First-principles data

Task: estimate the harmonic transition-state theory on RPBE//rev-vdW-DF2 result for the reaction Ru(PhEt)(chd)* → Ru(cyclo[C(CHCH3)CHCHCHCHCH])(chd)* + H* on Ru(0001) precovered with 1.3 PhEt per nm² (1.59 nm² cell, PhEt: ethylbenzene, chd: 1,3-cyclohexadiene) (remark: may be too fast, as any rise to the separated fragments isn't counted; the reactant is unbound in this method, so this means little).
Answer: log10 of the forward rate constant in s⁻¹ at 200 °C 3.0, log10 of the forward rate constant in s⁻¹ at 300 °C 4.7 and log10 of the forward rate constant in s⁻¹ at 400 °C 6.0

Task: estimate the harmonic transition-state theory on RPBE//rev-vdW-DF2 result for loss of the N(CH3)2 ligand from Mo(N(CH3)2)* to the Mo(110) surface, leaving Mo*.
Answer: log10 of the forward rate constant in s⁻¹ at 200 °C 7.1, log10 of the forward rate constant in s⁻¹ at 300 °C 8.1, log10 of the forward rate constant in s⁻¹ at 400 °C 8.8 and log10(k_rev/s⁻¹) at 300 °C, per site at unit coverages 7.2